Calculated properties

Formula  Space group  Case  Functional  Result
B1 Cu1 Se2  P-4m2  -  r2SCAN  K0 97 GPa
BePtO3 (beryllium platinum oxide)  R-3c  -  r2SCAN  magnetization M 0.0 μB per atom
YBiTe (yttrium bismuth telluride)  P3m1  -  r2SCAN+rVV10  ρ_calc 6.95 g/cm^3; signed distance to the hull of all other phases (positive above) 84 meV atom⁻¹; atomisation energy per atom 4.25 eV per atom; N(EF) 0.23 per eV per atom
YAlO3 (yttrium orthoaluminate)  P6_3cm  (11-20) surface  r2SCAN  VBM depth below vacuum 5.8 eV
MgPdF6  R-3  -  r2SCAN, quasi-harmonic to first order  r2SCAN-calculated mean Grüneisen constant at room temperature 0.73; αV BT (300 K, r²SCAN) 1.98 MPa/K
MgSnTe2 (magnesium tin telluride)  P6_3mc  -  r2SCAN+rVV10  ρ_calc 5.64 g/cm^3; signed distance to the hull of all other phases (positive above) 55 meV atom⁻¹; atomisation energy per atom 3.17 eV per atom
F1 La3 N4 Ti1  I4/mcm  -  r2SCAN  K0 136 GPa
HfF3 (hafnium trifluoride)  Pm-3m  -  a learned potential, on a structure that the potential relaxed and DFT didn't  equilibrium volume V0 from ML force field relaxation only (no DFT relaxation) 18.10 Å3/atom; E_f (MLIP energy and geometry, not DFT-relaxed) -3.350 eV per atom; MLIP energy above competing phases (MLIP-relaxed structure, no DFT relaxation) 445 meV atom⁻¹
Pt2SnSiSe2  P21  temperature: 900, bands: hse06, carriers: holes, doping: 19  r2SCAN's bands fitted to HSE06's (with spin-orbit coupling)  Eg used (HSE06+SOC) 0.84 eV
Nb3 O15 Te1 Tl11  R3  -  HSE06  theoretical smallest direct band-gap energy Eg,dir 3.30 eV; theoretical Eg (with SOC) 3.17 eV; ρ_calc 6.57 g/cm^3; signed distance to the hull of all other phases (positive above) 37 meV atom⁻¹
LuPtH (lutetium platinum hydride)  P6_3/mmc  -  r2SCAN+rVV10  ρ_calc 13.66 g/cm^3; signed distance to the hull of all other phases (positive above) 411 meV atom⁻¹; atomisation energy per atom 4.97 eV per atom
Pb3Bi2Te6 (lead bismuth telluride)  C2/m  (110) surface  r2SCAN  surface energy γ 0.2 J m⁻²
HfSiTe (hafnium silicon telluride)  P4/nmm  -  r2SCAN  phonon-limited resistivity at room temperature along the most conductive direction (r2SCAN) 11.16 μΩ·cm; ratio of the largest to the smallest principal resistivity calculated with r2SCAN 18.32; phonon contribution to the resistivity at 77 K (Ziman formula, r2SCAN meta-GGA) 1.86 μΩ·cm; phonon-limited temperature coefficient of resistivity α (r2SCAN, 300 K) 0.395 % per K; Drude relaxation time at room temperature (r2SCAN) 22.0 fs; ħω_p (r²SCAN) 3.70 eV
CuTeSeBr  P21/c  temperature: 600, bands: hse06, carriers: holes, doping: 19  AMSET without the carriers' screening of phonons (r2SCAN's bands fitted to HSE06's, with spin-orbit coupling)  p-type Seebeck coefficient S (10¹⁹ cm⁻³, 600 K, AMSET) 587 uV/K; AMSET power factor S²σ at optimal hole doping at 600 K 8.0 μW/(cm K²); peak thermoelectric power factor (PF) for holes along the most favorable axis calculated with AMSET at 600 K 12.8 μW/(cm K²); AMSET peak σS² along the most favorable axis divided by σS² along the least favorable axis at equal p-type doping and 600 K 2.8; peak p-type ZT at 600 K with an assumed lattice thermal conductivity 0.41
Cs2SnGe  I-4c2  -  r2SCAN  K0 13 GPa
Ba2ZnAs2 (barium zinc arsenide)  Ibam  temperature: 300  r2SCAN  largest eigenvalue of κ_lat (r2SCAN, phonon BTE, T = 300 K) 1.71 W/(m K); mean κ_lat at room temperature with no phonon–isotope scattering (r2SCAN phonon BTE) 1.39 W/(m K); τ_4ph⁻¹/τ_tot⁻¹ for heat-carrying modes (r2SCAN-BTE, T = 300 K) 5.9 %; κ-weighted median phonon MFP (r2SCAN, BTE, 300 K) 20.7 nm; aa component of the lattice thermal conductivity tensor at room temperature (BTE with r2SCAN force constants) 1.11 W/(m K); BTE-calculated b-direction phonon thermal conductivity κph at room temperature in r2SCAN 1.35 W/(m K)